Simulation summary

At the r²SCAN level, monoclinic Al1 Bi1 K1 (C2/c) shows a net moment of 0.0 μB per atom.

At the r2SCAN+U level, FeCr2O6 (P42/mnm) shows a net moment of 0.2 μB per atom.

According to r²SCAN, NaF (F-43m) has a net moment of 0.0 μB per atom.

At the r2SCAN+rVV10 level, monoclinic Cs1 Eu1 F7 Y1 (Cm) (remark: the magnetic order is undecided) shows a net moment of 0.6 μB per atom.

According to r2SCAN+rVV10, orthorhombic Mn2 P2 Sr1 (Pnma) has a net moment of 0.0 μB per atom.

According to r2SCAN+rVV10, tetragonal Ag1 Cu1 I2 (I-42d) has a net moment of 0.0 μB per atom.

At the r2SCAN+rVV10 level, rhombohedral ordered Ba$_{0.2}$Ca$_{0.8}$Te (R-3m) shows a net moment of 0.0 μB per atom.

At the r²SCAN level, tetragonal B2 Cr1 Mo1 (I4$_1$md) shows a net moment of 0.0 μB per atom.